Computed values

CaIrGaSn (#36), (010) slab, 10.5 Å film by HSE06 → calculated band gap 0.0 eV
ZrTi2NiSi4 (#6), substitutional vanadium impurity at the Zr site, 1 in 4 by HSE06 (remark: doubtful: the average over energy may be far from the value at the Fermi level itself, and can even change the other way) → DOS within ~0.4 eV of E_F 0.386 states/eV per atom
CuAu-type NbIr, substitutional Re impurity at the Ir site (Re(Ir)), 1 in 16 by r2SCAN → ΔE_sub 1.7 eV
copper aluminum diselenide (#84), (101) slab, 16.7 Å film by r2SCAN+D3(BJ) → E_vac − E_VBM 5.9 eV
Mg2CdHgSe4 (P3m1), (11-20) surface, 8.6 Å film by r2SCAN → E_surf 0.4 J m-2
Ba2MgAu6Al (#166) by PET-OMat-S (machine-learned potential) → V/N 26 Å3/atom
ZrGe2O6 (#162), (10-11) slab, 12.4 Å film by r2SCAN → electron affinity 3.6 eV
ordered Sn0.5Ge0.5Te (#43), (100) slab, 6.5 Å film by r2SCAN → E_surf 0.4 J m-2